Within LAK on r2SCAN geometries, an O atom (bonded to 2 Ga and 1 Zn; 3.08 Å from the defect) at an O vacancy (charge +2; the missing O was bonded to 1 In, 2 Ga and 1 Zn; nearest metals In at 2.2 Å, Zn at 2.4 Å, Ga at 2.5 Å, Ga at 2.8 Å and In at 3.1 Å) in amorphous InGaZnO4 (cooled at 3 K/ps) (remark: such values missed their lab check; a learned potential made the glass; the sign means little, as η is near 1) is found to have a ¹⁷O quadrupole coupling C_Q (eQV_zz/h) of -5.57 MHz.
Within DFT (r2SCAN), an O atom (bonded to 1 Ga and 2 Zn; 2.74 Å from the defect) at interstitial H (charge -1; as H on metal; nearest metals Zn at 1.7 Å, In at 2.0 Å, Zn at 2.5 Å, Ga at 3.1 Å and Zn at 3.1 Å) in In-Ga-Zn oxide (amorphous, 1:1:2 metal atomic ratio) (remark: such values missed their lab check; a learned potential made the glass; usually not the lowest form at this charge; the sign means little, as η is near 1) is found to have a ¹⁷O quadrupole coupling C_Q (eQV_zz/h) of 4.57 MHz and an asymmetry parameter η of the electric field gradient tensor of 0.91.
Within r2SCAN with semicore states, an O atom (bonded to 3 In and 1 Ga at 2.11 to 2.32 Å) in In-Ga-Zn oxide (amorphous, 3:1:2 metal atomic ratio) (defect-free, melt-quenched sample 4) (remark: such values missed their lab check; a learned potential made the glass) is found to have a ¹⁷O quadrupole coupling C_Q (eQV_zz/h) of 2.13 MHz.
Within HSE06 on r2SCAN geometries, an O atom (bonded to 3 Ga; 3.47 Å from the defect) at an O vacancy (charge +2; the missing O was bonded to 4 Ga; nearest metals Ga at 1.9 Å, Ga at 2.1 Å, Ga at 2.2 Å, Ga at 2.4 Å and Ga at 3.6 Å) in amorphous Ga-Zn oxide (Ga:Zn = 5:1) (remark: such values missed their lab check; a learned potential made the glass) is found to have a ¹⁷O quadrupole coupling C_Q (eQV_zz/h) of 5.62 MHz.
An O atom (bonded to 3 Zn; 3.48 Å from the defect) at an O vacancy holding two H (charge 0; as two H on metals; the missing O was bonded to 2 In and 2 Zn; nearest metals In at 2.2 Å, In at 2.2 Å, Zn at 2.6 Å, Zn at 3.1 Å and In at 3.7 Å) in In-Ga-Zn oxide (amorphous, 2:1:2 metal atomic ratio) was studied in DFT (r2SCAN) (remark: such values missed their lab check; a learned potential made the glass), where its ¹⁷O quadrupole coupling C_Q (eQV_zz/h) equals 4.62 MHz and its asymmetry parameter η of the electric field gradient tensor equals 0.48.
An O atom (bonded to 3 Ga at 1.87 to 1.89 Å) in Ga₂O₃ with an amorphous structure (defect-free, melt-quenched sample 1) was studied in LAK on r2SCAN geometries (remark: such values missed their lab check; a learned potential made the glass), where its ¹⁷O quadrupole coupling C_Q (eQV_zz/h) equals 5.93 MHz.
An O atom (bonded to 2 In, 1 Ga and 1 Zn; 2.80 Å from the defect) at an O vacancy holding one H (charge +1; as H on metal; the missing O was bonded to 2 In, 1 Ga and 1 Zn; nearest metals In at 2.1 Å, Zn at 2.2 Å, In at 2.2 Å, Ga at 2.5 Å and Zn at 3.0 Å) in amorphous In-Ga-Zn oxide (In:Ga:Zn = 2:1:1) was studied in LAK on r2SCAN geometries (remark: such values missed their lab check; a learned potential made the glass), where its ¹⁷O quadrupole coupling C_Q (eQV_zz/h) equals -2.03 MHz.
Within HSE06 on r2SCAN geometries, an O atom (bonded to 2 In and 2 Zn; 2.88 Å from the defect) at an O vacancy (charge 0; the missing O was bonded to 1 In, 1 Ga and 1 Zn; nearest metals In at 1.1 Å, Zn at 1.8 Å, Ga at 2.9 Å, Zn at 3.1 Å and Zn at 3.3 Å) in In-Ga-Zn oxide (amorphous, 1:1:4 metal atomic ratio) (remark: such values missed their lab check; a learned potential made the glass) is found to have a ¹⁷O quadrupole coupling C_Q (eQV_zz/h) of 3.68 MHz.